Simulation summary

hexafluorobutadiene adsorbed on bare bixbyite Y2O3(111) (coverage 0.52 per nm², reacted: split into 2 × F (on Y) and C4F4 (on O and Y), 2 C-F bonds opened) was studied in rev-vdW-DF2//r2SCAN+rVV10 (remark: not checked against measurements; other products may be lower), where its adsorption energy with surface reaction, referenced to the gas-phase molecule (exothermic negative) equals -6.10 eV. Within rev-vdW-DF2//r2SCAN+rVV10, HCOOH adsorbed on F-terminated Si(100)-(2×1) with one F per dimer atom (coverage 0.85 per nm², reacted: 1 of its O on 1 Si, its C on 1 Si, inserted into a surface bond, and in the surface 1 Si-Si bond opened) (remark: not checked against measurements; other products may be lower) is found to have an adsorption energy with surface reaction, referenced to the gas-phase molecule (exothermic negative) of -1.20 eV. Within r2SCAN+rVV10, SiMe3(NMe2) adsorbed on α-quartz SiO2(10-10) with 7.6 vicinal silanols per nm² (coverage 0.76 per nm², reacted: SiC5H16N (with H from the surface, unbound)) (remark: this method missed its lab check; other products may be lower) is found to have an adsorption energy with surface reaction, referenced to the gas-phase molecule (exothermic negative) of -1.04 eV. Within ωB97M-V//r2SCAN+rVV10, adsorbed O2 on a GaN(0001) surface with H on 75% of the top Ga atoms (coverage 0.95 per nm², reacted: O2H (with H from the surface, on Ga)) (remark: not checked against measurements; the slab has an unscreened polarization field; other products may be lower) is found to have an adsorption energy with surface reaction, referenced to the gas-phase molecule (exothermic negative) of -2.52 eV. Within RPBE-D3//r2SCAN+rVV10, aniline adsorbed on hydroxylated α-Al2O3(0001), with 5.1 terminal OH and 5.1 bridging OH per nm² (coverage 0.73 per nm², reacted: C6H8N (with H from the surface, unbound)) (remark: not checked against measurements; other products may be lower) is found to have an adsorption energy with surface reaction, referenced to the gas-phase molecule (exothermic negative) of -1.64 eV. C2H4 adsorbed on Cl-terminated Ge(100)-(2×1) with one Cl per dimer atom (coverage 0.78 per nm², reacted: 2 of its C on 1 Ge, inserted into a surface bond, and in the surface 1 Ge-Ge bond opened) was studied in RPBE-D3//r2SCAN+rVV10 (remark: not checked against measurements; other products may be lower), where its adsorption energy with surface reaction, referenced to the gas-phase molecule (exothermic negative) equals -0.28 eV.